DFT results

PET-OMAD-S (machine-learned potential) run on ordered Sb0.5P0.5As2Al2 (space group Imm2, orthorhombic), at 8 gigapascals finished: volume = 22 Å³/atom
rVV10 run on C7H8O2Se (space group P-1, triclinic) finished: calculated band gap = 2.3 eV
r2SCAN run on Ta3MoC4 (space group R-3m, rhombohedral) finished: volume = 11 Å³/atom
PBEsol run on MgCdZn4O6 (space group P3, trigonal) finished: calculated band gap = 0.8 eV